DFT results

Crystal	Space group	Theory	Mean hole mass [mₑ]
CsSnI3	Cmmm	r2SCAN, averaged at 300 K	0.248
ClGaTe	Pnnm	r2SCAN+D4, averaged at 300 K	0.48